Calculated properties

unpassivated InAs(110) surface, etch step *InBr + Br2(g) → *InBr-Br + Br (on 1 As), where Br is shared with In (Br2 splitting its Br-Br bond; once the site has reacted with 1 Br2), 1.57 nm² cell; rev-vdW-DF2//r²SCAN+rVV10 (remark: not checked against measurements); adsorption energy before reaction (negative if bound) -0.96 eV
Ni substituting for Si at the (113) twin boundary in C54 TiSi2, 1.4 solute atoms per nm², with a the shortest axis and c the longest; RPBE (remark: not checked against measurements); segregation energy from the same sort of site in bulk TiSi2 (negative if bound) (most stable site) -1.97 eV
zinc-blende ZnS (space group F-43m), B on S's site, in the growth that favours it most, with chemical potentials relative to the elements of -0.04 eV for B and -1.97 eV for S; r²SCAN with HSE06 band edges (remark: an unsure finite-size correction; not checked against measurements); formation energy with Fermi level at valence band top (charge -3) 12.13 eV
cluster of 4 Re atoms on pristine, unpassivated wurtzite ZnO(10-10); r²SCAN+rVV10 (remark: this method missed its lab check; reactions weren't searched for, so a lower one may exist); energy of a form that breaks surface bonds, relative to the lowest intact form -2.90 eV
fluorinated α-Al<sub>2</sub>O<sub>3</sub>(1-102), F(terminal) 8.2 nm⁻² and F(bridging) 8.2 nm⁻², surface O atom (bonded to 3 Al; 2.4 Å below the adsorbate-free surface's top heavy atom) beside reacted HfCl4 (split into Cl3Hf (on F) and Cl (on Al)), coverage 0.82 per nm²; r²SCAN on r²SCAN+rVV10 geometries (remark: the surface is metastable, as it has a lower form; other products may be lower); Bader charge of O (ground state) -1.62 e; Bader charge of O (with the core hole, counting its charge) -0.90 e
Cl_O defect in a-In-Ga-Zn-O with a cation ratio of In:Ga:Zn = 1:3:2, at an O site originally bonded to Ga at 1.85 Å, In at 2.09 Å, In at 2.09 Å; HSE06 (relaxed in HSE06) (remark: a learned potential made the glass; not checked against measurements; one site in one model; one of its charges may have a lower form); transition level below conduction band (+1/-1) -0.26 eV
O interstitial near the amorphous HfO<sub>2</sub>/amorphous InGaZnO<sub>4</sub> interface, 1.1 Å into the amorphous HfO2 from interface 2, bonded to 1 Hf + 1 O + 1 Zn at charge +2, bonded to 3 Hf at charge -2; TASK (remark: one site in one model; the same calculation in HSE06 missed its lab check); transition level above valence band of amorphous InGaZnO4 (0/-2) 1.38 eV
adsorbate-free W(110), C atom (bonded to 2 C and N, and to W of the surface; C-C 1.42 to 1.46 Å, C-N 1.44 Å, C-surface W 2.43 Å) of intact adsorbed benzotriazole, coverage 0.88 per nm²; r²SCAN ΔSCF on r²SCAN+rVV10 geometries (remark: its lab check passed, but had no case like this); core-level C 1s binding energy (from the Fermi level, calibrated to one measured line) 285.78 eV